Simulation summary

the study of adsorption in BEEF-vdW (on RPBE's structures) run on ruthenium iridium germanide RuIr2Ge7 (I4/mmm), (111)-oriented surface, slab: large finished: standard deviation σ_BEEF of the binding energy of adsorbed CO = 0.13 eV